First-principles data

Compound; Symmetry; Theory; K0 [GPa]
trigonal VCr₂SiC₄; #156; DFT-HSE06; 233
Al4SbBi3; P-43m; DFT-HSE06; 48